First-principles data

| formula | space group | functional | shortest Sn–Cl bond length [Å] | shortest Pu–Cl bond length [Å] | shortest In–Cl bond length [Å] |
|---|---|---|---|---|---|
| Sn₂PuInCl₈ | P-1, #2 | r2SCAN+rVV10 | 2.53 | 2.72 | 3.09 |